Simulation summary

r2SCAN meta-GGA run on Mg2SnGeN4 (space group Pmn21), -1.5% uniaxial strain along [100] finished: computed direct band gap = 1.970 eV